Computed values

r2SCAN molecular dynamics predicts that the recoil ejection of F from the surface of initially bare Mo(110), then modified (added F: 14.3 per nm²) (kick along the outward normal to the F atom, which has 2 F-Mo bonds to the surface and is outermost, 0.84 nm² cell at 0 K) (remark: not checked against measurements) has an outward kinetic energy of the emitted fluorine atom far from the surface, estimated for a recoil of 5.598 eV of 0.26 eV and an outward kinetic energy of the emitted fluorine atom far from the surface, estimated for a recoil of 7.51 eV of 2.18 eV.

r2SCAN molecular dynamics predicts that the recoil ejection of F from the surface of initially bare cubic TaN(100), then modified (added F: 5.2 per nm²) (kick along the outward normal to the F atom, which has 1 F-Ta bond to the surface and is outermost, 0.77 nm² cell at 0 K) (remark: not checked against measurements; the fragment may still share charge with the slab where its flight was stopped; r2SCAN probably overstates the slab's magnetism) has an outward kinetic energy of the emitted fluorine atom far from the surface, estimated for a recoil of 6.21 eV of 0.22 eV.

r2SCAN molecular dynamics predicts that the recoil ejection of F from the surface of initially bare MgO(100), then modified (O replaced by 2 F: 2.8 per nm²) (kick along the outward normal to the F atom, which has 4 F-Mg bonds to the surface and lies 2.01 Å below the highest atom, 1.41 nm² cell at 0 K) (remark: not checked against measurements) has an outward kinetic energy of the emitted fluorine atom far from the surface, estimated for a recoil of 17.41 eV of 1.06 eV.

r2SCAN molecular dynamics predicts that the recoil ejection of F from the surface of (100)-oriented Si₀.₅Ge₀.₅ (2×1 reconstruction, starting termination of one H per dimer atom, subsequent HF uptake of 3.3 nm⁻²) (kick along the outward normal to the F atom, which has 1 F-Si bond to the surface and is outermost, 1.22 nm² cell at 0 K) (remark: not checked against measurements) has an outward kinetic energy of the emitted fluorine atom far from the surface, estimated for a recoil of 8.195 eV of 0.04 eV and an outward kinetic energy of the emitted fluorine atom far from the surface, estimated for a recoil of 9.679 eV of 2.05 eV.